r²SCAN predicts that a dilute solid solution of gallium in rhombohedral SiTi<sub>5</sub> in R32, #155 (remark: it replaces Si) has a heat of solution ΔH<sub>sol</sub> at the solubility limit of -0.18 eV and a solute relaxation volume of 3.1 Å³ per solute atom.
r2SCAN+rVV10 gives a (10-1)-oriented monoclinic Na3HoCl6 surface in P2_1/c, #14 (top layer Cl, then Cl and Cl) (remark: 4f levels left out) an energy of filled surface states above the top of the valence band of 0.95 eV and a tensile surface stress τ averaged over in-plane directions of 0.3 N/m.
RPA+ on HSE06's orbitals predicts that Ni migration by the interstitial mechanism in Al2O3 (θ-phase, charge +2, unpaired electrons: 2) (remark: this method missed its lab check) has a migration energy along the [0 1 0] direction of 0.59 eV.
r2SCAN+rVV10 with HSE06 band edges predicts that a hydrogen interstitial defect in tetragonal barium trisulfide in P-42<sub>1</sub>m, #113 has a number of unpaired electrons (q = +1) of 0.00, a number of unpaired electrons (q = 0) of 1 and a number of unpaired electrons (q = -1) of 0.00.
r²SCAN gives arsenic interstitial migration in cubic silicon carbide in F-43m, #216 (3C, q = +1, unpaired electrons: 2) (remark: If the spin changes on the way, to 0 unpaired electrons, the barrier in r2SCAN could be as low as 3.18 eV; If the spin changes on the way, to 0 unpaired electrons, the barrier in HSE06 could be as low as 3.10 eV) an E<sub>mig</sub> for 3D diffusion of 3.36 eV.
r2SCAN+rVV10 gives an orthorhombic Ag<sub>2</sub>Se<sub>4</sub>SiSr(0 1 1) slab in I222, #23 (top layer a half-occupied layer of Sr, then Se, from the bulk band edges) a conduction band minimum below the vacuum level of 2.7 eV.
r2SCAN+rVV10 predicts that a monoclinic Cd<sub>2</sub>MgTe<sub>3</sub>(0 1 0) slab in Cc, #9 (top layer Cd<sub>2</sub>Te<sub>2</sub>, then MgCdTe<sub>2</sub>, from the bulk band edges) has an IP of 5.8 eV.
r2SCAN with HSE06 band edges predicts that aluminum replacing beryllium in zinc-blende beryllium sulfide (in the growth that favours it most) has a defect formation energy at mid-gap of -0.01 eV.
DD-RSH-CAM gives a hydrogen interstitial defect in monoclinic vanadium oxytrifluoride in P2<sub>1</sub>/c, #14 (remark: further charges may be stable) an E(0/+) - E<sub>VBM</sub> of 3.93 eV and an E<sub>CBM</sub> - E(0/+) of 4.71 eV.
r2SCAN with HSE06 band edges predicts that a native titanium interstitial in monoclinic lead titanate in C2/c, #15 (remark: further charges may be stable) has an emission FWHM at 300 K for hole capture in charge state +3 of 0.62 eV.
r²SCAN gives a hexagonal Al<sub>5</sub>Ba<sub>5</sub>Sn(10-10) slab in P-6m2, #187 (top layer 2 Ba, then 2 Al and, on the other side, top layer Al, then Ba<sub>2</sub>Sn) an average surface energy of 0.67 J m⁻² and an isotropic part of the mean tensile surface stress of 0.4 N/m.
r²SCAN predicts that a rhombohedral GaO<sub>6</sub>Sc<sub>3</sub>(10-11) slab in R-3, #148 (top layer a half-occupied layer of Sc, then O and ScO<sub>2</sub>, from the bulk band edges) has an IP of 6.0 eV.